First-principles data

crystal, space group, system, functional, remark, result
clean molybdenum (110) surface, -, "1,2,4-triazole adsorbed, slab cell with a surface area of 1.12 nm²", transition-state theory on r²SCAN+rVV10, -, kB T² d ln k_des/dT for molecular desorption at 250 °C 2.39 eV; log10(A_des / s⁻¹) for molecular desorption at 250 °C 18.5; log10 of the molecular desorption rate constant in s⁻¹ at 150 °C -9.9; log10 of the molecular desorption rate constant in s⁻¹ at 250 °C -4.5; log10 of the molecular desorption rate constant in s⁻¹ at 350 °C -0.8; log10 of the molecular desorption rate constant in s⁻¹ at 450 °C 1.8
isolated slab with 4 metal-atom layers built from bulk P21/c HfO2 in the (-101) orientation, -, uncovered surfaces, LDA on r²SCAN+rVV10 geometries, "not checked against measurements; the film left that phase as it relaxed, and what it became depends on the search", slab energy in excess of the bulk crystal divided by the total area of both surfaces 1.562 J/m²; energy above the bulk monoclinic (P21/c) polymorph 845.4 meV per cation; magnitude of the vacuum-level offset between the two faces 0.00 eV
single copper adatom on Cu(111) under a 1.5% biaxial compressive strain, -, -, RPBE, not checked against measurements, "ΔE_hop, easy direction 0.047 eV"
"europium-doped Hf0.5Zr0.5O2, monoclinic P21/c polymorph, 18.8% cation-site substitution, 4.69% of O sites vacant as compensation", -, "fully relaxed, single Hf13Zr13Eu6O61 SQS", LDA, not checked against measurements, average high-frequency dielectric constant ε∞ 4.95
gas-phase reaction Ir(EtCp)(CO)2 → Ir(EtCp)(CO) + CO, -, -, ωB97M-V//PBE0-D3(BJ), not checked against measurements; a ground state's spin is unsure, bond strength as the dissociation enthalpy at T = 298 K 270.7 kJ mol⁻¹; Gibbs energy change on reaction at 298 K and 1 bar 221 kJ mol⁻¹; Gibbs energy change on reaction at 500 K and 1 bar 186 kJ mol⁻¹; Gibbs energy change on reaction at 700 K and 1 bar 151 kJ mol⁻¹
anatase TiO2 with 1 Ga for Ti and 1 Cl for O in 16 formula units, -, "lowest arrangement found, stress-free, space group P1, the ideal anatase cell's axes a ≤ b, single domain at 0 K and fixed strain", LDA, "the same calculation in r2SCAN+rVV10 missed its lab check; the cell is polar, so this may be a frozen ferroelectric's response", mean zero-frequency dielectric permittivity ε(0) 41.6; static κ along the a axis 44.7; static dielectric constant along b 53.6; static permittivity parallel to the c axis 26.5
glassy InGaZnO4, -, "O atom (bonded to 3 In and 1 Ga; 2.65 Å from the defect) at an O vacancy holding two H (charge +2; as one H on metal and a hydroxyl; the missing O was bonded to 2 In and 1 Zn; nearest metals In at 2.0 Å, In at 2.3 Å, Zn at 2.7 Å, Ga at 3.4 Å and Ga at 3.6 Å)", LAK on r²SCAN geometries, such values missed their lab check; a learned potential made the glass; the structure isn't a minimum in HSE06, C_Q (e²qQ/h) of ¹⁷O 1.88 MHz
Si44N62H26 supercell representing amorphous SiN:H with 20 at% H, -, "one NH3 molecule, at the top of the barrier for crossing a ring of 8 Si and 8 N at one periodic cell's bottleneck, centred 1.26 Å from the nearest atom of the undisturbed structure, closest gas–glass contact H–N 1.48 Å", r²SCAN+rVV10, "the glass is a bond-switching model; for the intact gas, which may also react with the glass", "ω_harm of the guest (7th highest mode, fixed host) 880 cm⁻¹; ω_harm of the guest (8th highest mode, fixed host) 770 cm⁻¹; ω_harm of the guest (9th highest mode, fixed host) 570 cm⁻¹; ω_harm of the guest (10th highest mode, fixed host) 480 cm⁻¹; ω_harm of the guest (11th highest mode, fixed host) 380 cm⁻¹"
SrCu2Ga, R-3m, -, TASK, not checked against measurements, "combined area of the spin-up and spin-down Fermi surfaces 24.0 Å⁻²; ⟨vF⟩ 9.40 ×10⁵ m/s; g(EF), electronic density of states per atom at the Fermi level 0.416 states/(eV atom)"
single aluminum atom adsorbed on a suspended GaSe monolayer, -, -, HSE06, not checked against measurements, binding energy of the free neutral atom to the sheet (positive if bound) 0.66 eV
gas-phase reaction Si(NMe2)3(OMe) → SiH(NMe2)3 + HCHO, -, -, transition-state theory on ωB97M-V//PBE0-D3(BJ), not checked against measurements, lg(k∞/s⁻¹) at T = 200 °C -22.4; lg(k∞/s⁻¹) at T = 300 °C -16.2; lg(k∞/s⁻¹) at T = 400 °C -11.9
gas-phase reaction PCl2(NH2) → PCl2 + NH2, -, -, a collision-limit estimate on ωB97M-V//PBE0-D3(BJ), not checked against measurements, upper-limit estimate of log10(k∞ / s⁻¹) at T = 200 °C -19.9; upper-limit estimate of log10(k∞ / s⁻¹) at T = 300 °C -13.3; upper-limit estimate of log10(k∞ / s⁻¹) at T = 400 °C -8.7